With r2SCAN, we obtain for Fe6ZnGe (P4/mmm, #123) ((001) plane strained biaxially by +0.8%) an out-of-plane strain normal to (001) of -1.119 %.
Calculations on SrAuCuGe2 (I-4m2, #119) ((001) plane strained biaxially by +2.25%) with PBEsol yield an out-of-plane strain normal to (001) of -1.844 %.
Calculations on BeGaAlSe4 (I-4, #82) ((001) plane strained biaxially by -1.6%) with HSE06 yield an out-of-plane strain normal to (001) of 1.420 %.
Calculations on Ni2CuAl (I4/mmm) (+0.5% biaxial strain in the (001) plane) with r2SCAN yield an out-of-plane strain normal to (001) of -0.755 %.
With r2SCAN, we obtain for GeSi3 (P-4m2) (+1.5% biaxial strain in the (001) plane) an out-of-plane strain normal to (001) of -1.087 %.
With r2SCAN, we obtain for K2AgSbO4 (I-4) (+1% biaxial strain in the (001) plane) an out-of-plane strain normal to (001) of -1.248 %.
Calculations on Cu2ScAlSe4 (I-42m, #121) ((001) plane strained biaxially by +1.5%) with r2SCAN yield an out-of-plane strain normal to (001) of -2.176 %.
With HSE06, we obtain for Ag2ZnSnS4 (I-42m) (+0.5% biaxial strain in the (001) plane) an out-of-plane strain normal to (001) of -0.603 %.
Calculations on Nb5In (P4/mmm, #123) ((001) plane strained biaxially by +3.6%) with r2SCAN yield an out-of-plane strain normal to (001) of -3.195 %.
Calculations on Ga2Te5 (I4/m, #87) ((001) plane strained biaxially by -1.2%) with r2SCAN yield an out-of-plane strain normal to (001) of 0.406 %.
With r2SCAN, we obtain for LaPbO2Br (I4mm, #107) ((001) plane strained biaxially by -1%) an out-of-plane strain normal to (001) of 1.336 %.
Calculations on Co4Al3Ge (P4/mmm, #123) ((001) plane strained biaxially by -3%) with PBEsol yield an out-of-plane strain normal to (001) of 4.178 %.
Calculations on CsNaPdH2 (I4mm, #107) ((001) plane strained biaxially by -0.75%) with r2SCAN yield an out-of-plane strain normal to (001) of 0.302 %.
Calculations on AlBN2 (P-4m2, #115) ((001) plane strained biaxially by +1%) with r2SCAN yield an out-of-plane strain normal to (001) of -0.629 %.
With r2SCAN, we obtain for La3Ga2 (I4/mmm, #139) ((001) plane strained biaxially by -3%) an out-of-plane strain normal to (001) of 5.878 %.
Calculations on SnSi2 (I4_1/amd, #141) ((001) plane strained biaxially by -1.5%) with r2SCAN yield an out-of-plane strain normal to (001) of 1.143 %.
Calculations on dreyerite (BiVO4) ((001) plane strained biaxially by +2.25%) with HSE06 yield an out-of-plane strain normal to (001) of -1.276 %.
Calculations on Ge13C (I-4m2, #119) ((001) plane strained biaxially by +1%) with r2SCAN yield an out-of-plane strain normal to (001) of -0.693 %.
With r2SCAN, we obtain for LiBiOSe (P4/nmm, #129) ((001) plane strained biaxially by -0.75%) an out-of-plane strain normal to (001) of 0.646 %.
With r2SCAN, we obtain for BeZnS2 (P-4m2) (-3% biaxial strain in the (001) plane) an out-of-plane strain normal to (001) of 2.906 %.
With r2SCAN, we obtain for In3Al2P5 (I-4m2, #119) ((001) plane strained biaxially by +2%) an out-of-plane strain normal to (001) of -2.167 %.
Calculations on cristobalite-type AlPO4 (I-4) (-2% biaxial strain in the (001) plane) with HSE06 yield an out-of-plane strain normal to (001) of 0.873 %.
With r2SCAN, we obtain for LiCu2BiS4 (I-42m) (-0.75% biaxial strain in the (001) plane) an out-of-plane strain normal to (001) of 0.954 %.
With r2SCAN, we obtain for In4GaAs4Sb (I-4m2, #119) ((001) plane strained biaxially by +1.5%) an out-of-plane strain normal to (001) of -1.576 %.
With r2SCAN, we obtain for Cs2SeI4 (I4/mmm, #139) ((001) plane strained biaxially by -1.5%) an out-of-plane strain normal to (001) of 1.224 %.
With r2SCAN, we obtain for KHI2 (I4/mcm, #140) ((001) plane strained biaxially by +3%) an out-of-plane strain normal to (001) of -2.170 %.
Calculations on Zr3AgZn2 (P4/mmm, #123) ((001) plane strained biaxially by -0.8%) with r2SCAN yield an out-of-plane strain normal to (001) of 1.264 %.
Calculations on GaAlP2 (I-42d, #122) ((001) plane strained biaxially by +3%) with r2SCAN yield an out-of-plane strain normal to (001) of -2.847 %.
Calculations on InAlSb2 (P-4m2, #115) ((001) plane strained biaxially by +1%) with r2SCAN yield an out-of-plane strain normal to (001) of -1.035 %.
Calculations on Ti4Fe (I4/m, #87) ((001) plane strained biaxially by -0.8%) with r2SCAN yield an out-of-plane strain normal to (001) of 0.560 %.
Calculations on Nb5Fe (P4/mmm, #123) ((001) plane strained biaxially by +1.6%) with r2SCAN yield an out-of-plane strain normal to (001) of -1.635 %.
Calculations on AlBAs2 (P-4m2, #115) ((001) plane strained biaxially by -0.5%) with r2SCAN yield an out-of-plane strain normal to (001) of 0.309 %.